With PBE+D3, we obtain for AuAlO2 (R-3m) a heat of formation of -1.67 eV per atom.
Calculations on SrMn2As2 (P-3m1) (spins ferromagnetic) with WC yield a net magnetization of 0.93 μB/atom.
With r2SCAN meta-GGA, we obtain for SnSi3C2Ge2 (Pm) (under an applied pressure of 5 GPa) a DOS within ~0.2 eV of EF of 0.195 states/eV per atom.
Calculations on MgZnSc4O8 (F-43m) with MACE-MPA-0 (machine-learned potential) yield a volume per atom of 12.2 A^3/atom.
With PET-OMat-S+D3(BJ) (machine-learned potential), we obtain for NaAgCl2 (R3m) a volume per atom of 27.3 A^3/atom.
Calculations on LiPdVO4 (Imma) with r2SCAN meta-GGA yield a net magnetization of 0.00 μB/atom.
Calculations on scheelite strontium tungstate (under uniaxial strain of +1.2% in the [001] direction) with mBJ (remark: doubtful) yield an electron effective mass m* of 4.31 m₀.
Calculations on CoNiSe2 (P-3m1) (-1% biaxial strain in the (0001) plane) with DFT (PBEsol) yield a DOS within ~0.2 eV of EF of 0.854 states/eV per atom, a ⟨vF⟩ of 3.246 10⁵ m/s, a strain energy of 2.075 meV per atom and a ⟨σ∥⟩ (tension positive) of -2.166 GPa.
With DFT (PBE), we obtain for Hf2TiMoSi4 (Pm) a volume per atom of 15.9 A^3/atom.
Calculations on Ga3SbN4 (Cm) with r2SCAN meta-GGA yield a mean Sb-site bond distance (CN = 4) of 2.233 Å.
With PBE+U, we obtain for Na4NiO3 (Cc) a lattice parameter along the a axis of 11.08 Å, a unit-cell edge length b of 5.792 Å, a cell parameter along the c axis of 8.154 Å and a conventional unit-cell parameter β of 114.1 degrees.
Calculations on KNa2NiO3 (Cmcm) with PBE+U yield a volume per atom of 14.9 A^3/atom.
With DFT (PBEsol), we obtain for beta-silicon nitride ((10-10) biaxial strain, ε = +1%) an electron effective mass m* of 0.50 m₀. Experimentally, Si3N4 (amorphous) has an electron mass of 0.5 m_e (film, approximate value).
With DFT (PBE), we obtain for NaBaZrBiO6 (F-43m) ((001) biaxial strain, ε = -1.2%) a volume per atom of 14.5 A^3/atom.
Calculations on TiLi (P4/nmm) with WC yield a DOS within ~0.2 eV of EF of 0.896 states/eV per atom.
Calculations on GaInAsSb (R3m) with PET-OMat-S (machine-learned potential) yield a lowest ω_opt(Γ) (< 0 if imaginary) of 38.94 cm^-1.
Calculations on zincblende SiGe with HSEsol yield a calculated energy gap of 1.11 eV. Measurements on Si0.5Ge0.5 (alloy, amorphous) find an optical gap of 1.43 eV (film, hydrogenated a-Si,Ge:H, about 50 at.% Ge, magnetron sputtered, Tauc plot).
With r2SCAN meta-GGA, we obtain for AgIn2Sn2 (I4mm) ((001) biaxial strain, ε = -2.25%) a calculated energy gap of 0.00 eV.
With r2SCAN+rVV10, we obtain for SbB2N3 (P63/mmc) a DOS within ~0.4 eV of EF of 0.411 states/eV per atom.
With DFT (PBEsol), we obtain for a two-dimensional (2D) nanosheet of copper(II) bromide a lowest ω_opt(Γ) (< 0 if imaginary) of 15.05 cm^-1.
With mBJ, we obtain for GaAl3N4 (P3m1) (-1.5% biaxial strain in the (0001) plane) an electron effective mass m* of 0.33 m₀.
With rSCAN, we obtain for Ag2SnCl6 (P4/mnc) an electron effective mass m* of 0.47 m₀.
With DFT (PBE), we obtain for Pb2SnTiO6 (Pmm2) a calculated density of 7.553 g/cc, a nearest-neighbor distance averaged over all atoms of 2.042 Å, a lattice parameter along the a axis of 3.875 Å, a unit-cell edge length b of 7.748 Å, a cell parameter along the c axis of 4.958 Å and a mean Sn-site bond distance (CN = 5) of 2.048 Å.
With DFT-LDA, we obtain for ZrGe2O6 (C222) (remark: doubtful) a reciprocal of the direction-averaged inverse hole effective mass of 3.211 m₀.
With DFT-LDA, we obtain for CaSrSn2O6 (P4/mmm) (remark: doubtful) a reciprocal of the direction-averaged inverse hole effective mass of 0.907 m₀.
Calculations on ferroelectric lithium tantalate ((0001) biaxial strain, ε = +1.2%) with DFT (PBE) yield a strain along the (0001) plane normal of -0.688 %.
Calculations on Pd8GeSi3 (Pm) with PET-OMat-S (machine-learned potential) yield a G_VRH of 38.05 GPa and a VRH Young's modulus of 105.8 GPa.
With RPBE, we obtain for NbWO4 (Cmmm) (under an applied pressure of 2 GPa) a volume per atom of 11.7 A^3/atom.
Calculations on SnHfSSe3 (Pm) with rev-vdW-DF2 (remark: doubtful) yield a DOS within ~0.2 eV of EF of 0.168 states/eV per atom.
With TASK, we obtain for ZnCr2O4 (I41/amd) (+2.25% biaxial strain in the (001) plane) a net magnetization of 0.00 μB/atom.
Calculations on ZrTaC2 (P4/mmm) with DFT (PBEsol) yield an electronic DOS g(EF) of 0.284 states/eV per atom, a ⟨vF⟩ of 7.501 10⁵ m/s, a G_VRH of 207.4 GPa, a VRH Young's modulus of 502.2 GPa, a single-crystal elastic constant C11 of 548.4 GPa and a single-crystal elastic constant C12 of 199.1 GPa.
With r2SCAN meta-GGA, we obtain for MgZnO2 (Pmc2_1) (under uniaxial strain of -1.6% in the [100] direction) an electron effective mass m* of 0.30 m₀.